First-principles data

interstitial B at the Σ5 (310)[001] symmetric tilt grain boundary in bcc Mo, areal density of 1 B per 0.31 nm² of interface, extension normal to the interface at 0 K, in-plane cell vectors frozen, 52-site bicrystal, minimum width 5.2 Å, interfaces 13 Å apart, strain relative to the B-free bicrystal length, tensile stress positive by r2SCAN meta-GGA -> normal traction at 0% strain -4.2 GPa, normal traction at 3% strain 8.4 GPa, normal traction at 6% strain 18.6 GPa, normal traction at 9% strain 26.3 GPa, normal traction at 12% strain 29.3 GPa, normal traction at 15% strain 31.4 GPa